{"formula": "4H-SiC", "sg": "P63mc, No. 186", "case": "Fe_i center, 4H structure, charge-neutral, spin moment 2 μB", "xc": "HSE06", "remark": "from a small supercell, whose images affect the defect strongly", "smallest eigenvalue of the on-site force-constant matrix of Fe [eV/Å²]": 12.5, "Fe self-force constant in the principal direction of intermediate stiffness [eV/Å²]": 22.5, "on-site force constant of Fe along the stiffest direction [eV/Å²]": 24.1}
{"formula": "clean α-Al2O3(0001) slab", "case": "F atom (bonded to S, and to Al of the surface) of intact adsorbed SF6, 0.73 nm⁻² coverage", "xc": "r²SCAN on r²SCAN+rVV10 geometries", "ground-state partial charge on F from Bader analysis [e]": -0.70}
{"formula": "gas-phase formation of a rearranged OAc⁺ ion via e⁻ + Sn(OAc)2 → Sn(OAc) + OAc⁺ + 2e⁻", "xc": "r²SCAN-D4//ωB97X-D3(BJ)", "remark": "not checked against measurements", "thermodynamic threshold (T = 0 K) [eV]": 11.92}
{"formula": "5-layer WSe2 with AbA BcB AbA CaC AcA stacking", "case": "stacking listed bottom to top, anions in uppercase", "xc": "rev-vdW-DF2 with spin-orbit coupling", "remark": "not checked against measurements", "V_2 − V_1 (mean electrostatic potential at each layer's atoms, layers numbered from the bottom) [mV]": -40.2, "V_3 − V_2 (mean electrostatic potential at each layer's atoms, layers numbered from the bottom) [mV]": 50.8, "V_4 − V_3 (mean electrostatic potential at each layer's atoms, layers numbered from the bottom) [mV]": 51.6, "V_5 − V_4 (mean electrostatic potential at each layer's atoms, layers numbered from the bottom) [mV]": -8.9}
{"formula": "ZnF2(110)", "case": "reaction Zn(CH3)2* → Zn vacancy + Zn(CH3)2(g) at a top Zn atom (originally bonded to 5 F), 1.65 nm² cell", "xc": "ωB97M-V//r²SCAN+rVV10", "remark": "not checked against measurements; a state may be metastable", "desorption energy of the volatile etch product [eV]": 0.63}
{"formula": "Si0.5Ge0.5(100)-(2×1) with Cl-capped dimers (one Cl per dimer atom) and adsorbed N2", "case": "adsorbed as the whole molecule, 0.82 per square nanometre", "xc": "r²SCAN+rVV10", "remark": "one random arrangement of the alloy", "q_ads (Bader, net) [e]": 0.00, "shift in the local vacuum level above the surface upon adsorption [eV]": -0.01}
{"formula": "Nb vacancy on Al-terminated D022 Al3Nb(110)", "case": "most stable termination, unreconstructed", "xc": "RPBE + transition-state theory with r²SCAN vibrations", "remark": "the same calculation in r2SCAN missed its lab check on pure metals' adatoms; a lower path may exist; an unusually large prefactor, for which the harmonic approximation is untested", "log10 D of the defect itself, not weighted by its concentration, in cm²/s at 300 °C across [-110]": -35.9, "log10 of the surface diffusion coefficient for mass transport times layer thickness, δD_s in cm³/s, at 100 °C across [-110] for the stoichiometric crystal": -89.5, "log10 of the surface diffusion coefficient for mass transport times layer thickness, δD_s in cm³/s, at 300 °C across [-110] for the stoichiometric crystal": -59.9, "log10 of the surface diffusion coefficient for mass transport times layer thickness, δD_s in cm³/s, at 400 °C across [-110] for the stoichiometric crystal": -51.7}
{"formula": "the gas-phase reaction TiBr3 → TiBr2 + Br", "xc": "a collision-limit estimate on PBE0-D3(BJ)", "remark": "not checked against measurements", "log10 of an upper bound on the high-pressure rate constant in s⁻¹ at 200 °C": -23.4, "log10 of an upper bound on the high-pressure rate constant in s⁻¹ at 300 °C": -16.4, "log10 of an upper bound on the high-pressure rate constant in s⁻¹ at 400 °C": -11.5}
{"formula": "the reaction CHCHCCH2O* + O* → CHCHCCHO* + OH* on Ru(10-15)", "xc": "optB88-vdW//rev-vdW-DF2", "remark": "the same calculation in rev-vdW-DF2 missed its lab check", "ETS − EIS, with the reactants adsorbed separately as the initial state [eV]": 1.71}
{"formula": "adsorbate-free Cu(100)", "case": "etch step HF(g) → F (on 2 Cu) + H (on 2 Cu) (HF breaking its H-F bond), 1.01 nm² supercell", "xc": "rev-vdW-DF2//r²SCAN+rVV10", "remark": "not checked against measurements", "activation energy from the adsorbed state [eV]": 0.56, "ETS − E_separated reactants [eV]": 0.41, "activation energy of the reverse reaction [eV]": 0.76, "highest overall barrier between any state and a later state on the energy profile [eV]": 0.56}
{"formula": "the gas-phase reaction BiH2(NiPr2) → BiH2(NHiPr) + propene", "xc": "ωB97M(2)//PBE0-D3(BJ)", "remark": "not checked against measurements", "ΔH‡ (298 K), one step [kJ mol⁻¹]": 253.1}
{"formula": "amorphous mixed oxide of indium, gallium and zinc in the atomic proportions 1:2:1", "case": "O atom (bonded to 2 Ga and 1 Zn; 2.75 Å from the defect) at an O vacancy (charge 0; the missing O was bonded to 1 In, 2 Ga and 1 Zn; nearest metals Ga at 1.6 Å, In at 1.7 Å, Ga at 2.5 Å, Zn at 2.6 Å and In at 3.8 Å)", "xc": "r2SCAN", "remark": "such values missed their lab check; a learned potential made the glass", "electric quadrupole coupling constant C_Q of the O-17 nucleus [MHz]": 4.95, "EFG asymmetry parameter η": 0.44}